First-principles data

With r²SCAN, we obtain for cubic Sc₃GeN (Pm3̄m, #221) a cell volume per atom of 16 Å³ per atom.
With r²SCAN, we obtain for rhombohedral NdZnPO (R3̄m, #166) an occupation n_2p per O atom of 4.8 and an O 2p-band center vs. VBM (occupied states) of -4.08 eV.
Calculations on triclinic C₉H₉ClCuN₅ (P1̄, #2) with r2SCAN+rVV10 yield a bulk modulus B of 22 GPa.
Calculations on chalcopyrite InGaP₂ (I4̄2d, #122) with r²SCAN yield a VB1–VB2 splitting of 0.00 eV.
Calculations on monoclinic Fr₂(OH)Cl (P2₁/m, #11) with r2SCAN+rVV10 yield a mh* (∥ b) of 2.2 mₑ and an effective mass of holes in the c direction of 6.8 mₑ.
With r2SCAN+rVV10, we obtain for rhombohedral Cs₄Ce₃PuSe₈ (R3̄m, #166) an electron eff. mass (ab plane) of 16 mₑ.
Calculations on cubic TiMn₃Co₄ (Im3̄m, #229) with r²SCAN yield an average Bader volume per Ti atom of 9.1 Å^3, an average Bader volume per Mn atom of 11.1 Å^3 and an average Bader volume per Co atom of 13.4 Å^3.
With r²SCAN, we obtain for Ca6Ge2O (P21/c) a C44 of 38.8 GPa, a C55 of 35.1 GPa, a C66 of 31.1 GPa, a C15 of 0.3 GPa, a C25 of -0.7 GPa and a C35 of 0.1 GPa.
Calculations on monoclinic BiPaTe₄ (P2/m, #10) with r2SCAN shifted to the HSE06 gap with spin–orbit coupling yield a calculated absorption onset energy minus bandgap of 0.26 eV, a photon energy hν at the 10 per micron onset of direct absorption of 1.73 eV, an absorption coefficient at 589 nm from direct transitions of 28 per μm and an ideal solar cell efficiency η (thickness L = 0.5 μm, direct absorption) of 25.7 %.
With HSE06, we obtain for rhombohedral Rb₃CoAg₂H₉ (R3̄m, #166) a calculated E_gap of 0.0 eV.
Calculations on hexagonal LaScGe₃ (P6₃/mmc, #194) with r²SCAN yield a shortest Ge–Ge bond length of 2.51 Å, a NN Sc–Ge separation of 2.74 Å and a NN La–Ge separation of 3.24 Å.
With r2SCAN+rVV10, we obtain for monoclinic AgTeO₂F (P2₁/m, #11) a Vzz(Ag) of -4.07 ×10²¹ V/m², an Ag quadrupolar asymmetry parameter ηQ of 0.80, a Vzz(Te) of -68.0 ×10²¹ V/m², a Te quadrupolar asymmetry parameter ηQ of 0.01, a Vzz(F) of 6.30 ×10²¹ V/m² and a F quadrupolar asymmetry parameter ηQ of 0.77.
Calculations on rhombohedral Fe₅Cr(PO₄)₆ (R3, #146) with r2SCAN+U shifted to the HSE06 gap yield a refractive index n (λ → ∞) of 1.86, an ε∞ of 3.45, a n at 589 nm of 1.95, a long-wavelength Δn of 0.056, a Δn(589 nm) of 0.093 and a photon energy hν at the 1 per micron onset of direct absorption of 2.51 eV.
Calculations on monoclinic ZnSbO₂Br (P2₁/m, #11) with r2SCAN+rVV10 yield an electron band mass of 0.84 mₑ.
With r2SCAN+rVV10, we obtain for rhombohedral KLiHg₂Br₆ (R3̄, #148) a VB1–VB2 splitting of 0.00 eV.
With r2SCAN+rVV10, we obtain for SrZrSb2 (R-3m) a R(450 nm) of 36 %, a R(550 nm) of 29 %, a R(633 nm) of 35 % and a R(650 nm) of 38 %.
Calculations on monoclinic Rb₂BaUTe₄ (P2/m, #10) with HSE06 yield a calculated E_gap of 1.6 eV.
With r²SCAN, we obtain for orthorhombic Ta₂VRu₃ (Cmmm, #65) a calculated E_gap of 0.0 eV.
Calculations on Sr2Rh3Ir2B4 (Fmmm) with r²SCAN yield a mean net atomic charge of Sr from Bader analysis of 1.38 e, a mean net atomic charge of Rh from Bader analysis of -0.37 e, a mean net atomic charge of Ir from Bader analysis of -0.75 e and a mean net atomic charge of B from Bader analysis of -0.04 e.
Calculations on monoclinic Mn₃IBr₇ (Cm, #8) with r2SCAN+U+rVV10 yield a cell volume per atom of 28 Å³ per atom.
Calculations on orthorhombic Mg₅Rh₆Bi (Cmmm, #65) with r²SCAN yield a R(450 nm) of 52 %, a R(550 nm) of 55 %, a R(633 nm) of 57 % and a R(650 nm) of 57 %.
With r²SCAN, we obtain for orthorhombic Ag₅Zn₆Al (Immm, #71) a C_abs/V of a small sphere in water (400–700 nm) of 11 μm²/μm³ and a C_abs/V of a small sphere in water (700–1350 nm) of 2.5 μm²/μm³.
With r²SCAN, we obtain for antiperovskite SrPt₃P a C_abs/V of a small sphere in water (400–700 nm) of 16 μm²/μm³ and a C_abs/V of a small sphere in water (700–1350 nm) of 5.0 μm²/μm³.
With r²SCAN, we obtain for rhombohedral Fr₂RbAmF₆ (R3̄m, #166) a formation energy of -3.3 eV per atom.
With r²SCAN, we obtain for monoclinic PdAu₄Zn (C2/m, #12) a cell volume per atom of 16 Å³ per atom.
With r²SCAN, we obtain for rhombohedral LaWN₃ (R3m, #160) an occupation n_2p per N atom of 4.0 and a N 2p-band center vs. VBM (occupied states) of -3.17 eV.
With r²SCAN, we obtain for tetragonal RbNa₃SnO₄ (I4₁/a, #88) an occupation n_4p per Rb atom of 6.0, a Rb 4p-band center vs. VBM (occupied states) of -9.40 eV, an occupation n_5s per Sn atom of 0.9, a Sn 5s-band center vs. VBM (occupied states) of -7.26 eV, an occupation n_5p per Sn atom of 1.0 and a Sn 5p-band center vs. VBM (occupied states) of -2.07 eV.
Calculations on monoclinic Tl₃La₂NdSe₆ (C2/m, #12) with r2SCAN+rVV10 yield a VB1–VB2 splitting of 0.99 eV.
Calculations on tetragonal BaLa₂MgCo (P4/mmm, #123) with r²SCAN yield an optical dielectric constant (real part, 633 nm) of -5.1 and an imaginary part of the relative permittivity at 633 nm of 15.
Calculations on orthorhombic Pd₃InBi₂ (Cmcm, #63) with r²SCAN yield an imaginary part of the dielectric constant due to interband transitions at 3 eV of 9.0 and an imaginary part of the dielectric constant due to interband transitions at 5 eV of 5.5.
With r²SCAN, we obtain for cubic SrCaPt₄ (F4̄3m, #216) a mean net atomic charge of Sr from Bader analysis of 1.37 e, a mean net atomic charge of Ca from Bader analysis of 1.43 e and a mean net atomic charge of Pt from Bader analysis of -0.70 e.
Calculations on trigonal La₉Mg₃Co₂ (P3̄m1, #164) with r²SCAN yield a mean net atomic charge of La from Bader analysis of 0.65 e, a mean net atomic charge of Mg from Bader analysis of -0.96 e and a mean net atomic charge of Co from Bader analysis of -1.50 e.